Computed values

[r2SCAN meta-GGA] AlCHfN (P3m1, #156): V/N = 12.0 Å³/atom
[r2SCAN meta-GGA] ILa2Ni2 (P-6m2, #187): V/N = 26.1 Å³/atom